Simulation summary

Within r2SCAN with semicore states, the 18 Zn atoms in amorphous indium gallium zinc oxide with an atomic ratio of In:Ga:Zn = 1:2:1 (defect-free, quenched sample 3) (remark: such values missed their lab check; a learned potential made the glass) is found to have a mean size of the quadrupole coupling C_Q of ⁶⁷Zn (over all) of 23.4 MHz, a mean size of the quadrupole coupling C_Q of ⁶⁷Zn (over the 11 bonded to 4 O) of 22.8 MHz and a mean size of the quadrupole coupling C_Q of ⁶⁷Zn (over the 6 bonded to 5 O) of 19.8 MHz.
Within HSE06 on r2SCAN geometries, the 24 Zn atoms in amorphous InGaZnO4 of low density (4.75 g/cm³) (defect-free, quenched sample 7) (remark: such values missed their lab check; a learned potential made the glass) is found to have a mean size of the quadrupole coupling C_Q of ⁶⁷Zn (over all) of 27.9 MHz, a mean size of the quadrupole coupling C_Q of ⁶⁷Zn (over the 3 bonded to 3 O) of 53.1 MHz and a mean size of the quadrupole coupling C_Q of ⁶⁷Zn (over the 21 bonded to 4 O) of 24.2 MHz.